Simulation summary

Within rev-vdW-DF2, Ta(CH3O)2 on the Al-terminated (110) surface of Al3Ta is found to have a shortest bond from adsorbate Ta to surface Ta of 2.70 Å, a shortest bond from adsorbate Ta to surface Al of 2.79 Å, a shortest bond from adsorbate O to surface Al of 1.98 Å, a longest Ta-O bond length within the adsorbate of 2.03 Å and a longest C-O bond length within the adsorbate of 1.44 Å. TaN [P-6m2] (WC-type structure, in biaxial tension in (0001), equal strains in the plane, free along its normal) was studied in DFT (PBEsol) (remark: past the first instability in r2SCAN), where its mean in-plane true stress (at 16% biaxial strain) equals 66.3 GPa, its mean in-plane true stress (at 18% biaxial strain) equals 67.9 GPa, its mean in-plane true stress (at 20% biaxial strain) equals 68.5 GPa, its mean in-plane true stress (at 22% biaxial strain) equals 68.4 GPa, its mean in-plane true stress (at 24% biaxial strain) equals 67.7 GPa and its mean in-plane true stress (at 26% biaxial strain) equals 66.5 GPa.